First-principles data

We ran r2SCAN on Gd$_{7}$Ni$_{2}$Te$_{2}$ [Imm2, #44] and found that its heat of formation is -0.7 eV atom⁻¹.
We ran r2SCAN on beta-ZnP$_{2}$ [P2$_{1}$/c, #14] and found that its heat of formation is -0.3 eV atom⁻¹. In the lab, ZnP2 (tetragonal, P41212) shows a formation enthalpy of -101.7 kJ/mol (298 K).
We ran r2SCAN on La5AlSi2O13 [Pm] and found that its heat of formation is -3.6 eV atom⁻¹.
We ran r²SCAN0 on Mg(BrO$_{3}$)$_{2}$·H$_{2}$O [P2$_{1}$/c, #14] and found that its heat of formation is -0.6 eV atom⁻¹.
When VMo$_{3}$ [Fm-3m, #225] is calculated with r2SCAN, the heat of formation is -0.1 eV atom⁻¹.
When CaGdAl4 [F-43m] is calculated with r2SCAN, the heat of formation is -0.4 eV atom⁻¹.
We ran r²SCAN+rVV10 on Cs2TiGe3O9 [P63/m] and found that its heat of formation is -2.3 eV atom⁻¹.